Simulation summary

Calculations on NiPd2In3 (P-3m1) (on the lattice of Pd2PtIn3) with r2SCAN meta-GGA yield a mean density of states in a window of roughly ±0.2 eV centred on EF of 0.397 states/eV per atom.

With SevenNet-0 (machine-learned potential), we obtain for ZnCd2MgS4 (No. 160) an E_form of -0.86 eV atom⁻¹.

Calculations on NiCu5Pt2 (No. 139) (-1% (100) biaxial strain) with HSEsol yield an average volume per atom of 12.1 Å3/atom.

Calculations on Hg4SSe3 (R3m) (on the lattice of Cd4SSe3) with DFT (PBEsol) yield a softest optical mode frequency at q = 0 (negative if unstable) of 16.82 cm-1.

With DFT (PBEsol), we obtain for CoAuO2 (No. 194) an E_form of -0.78 eV atom⁻¹.

With DFT (PBEsol), we obtain for Cu3Au2 (No. 139) (at 6 gigapascals) a mean density of states in a window of roughly ±0.2 eV centred on EF of 0.285 states/eV per atom.

Calculations on GaRu3 (No. 225) (cell parameters taken from Fe3Ga) with HSE06 hybrid DFT yield a softest optical mode frequency at q = 0 (negative if unstable) of 222.6 cm-1.

With SCAN+rVV10, we obtain for Al4ScP3Se3 (No. 25) a hole effective mass mh* harmonically averaged over directions of 0.835 m_0.

With LDA+SOC, we obtain for LiNaTe (No. 216) a hole effective mass mh* harmonically averaged over directions of 0.477 m_0.

With AM05, we obtain for Nb2SrCa3O9 (No. 164) an average volume per atom of 15.2 Å3/atom.

Calculations on NiAs-type MgTe (No. 194) ([1-100], [11-20] shear strain component = +3%) with DFT (PBEsol) (remark: without LO-TO splitting) yield a highest Γ-point phonon frequency of 306 cm-1.

Calculations on Pd4MoW (No. 123) with SOGGA yield an average volume per atom of 14.5 Å3/atom.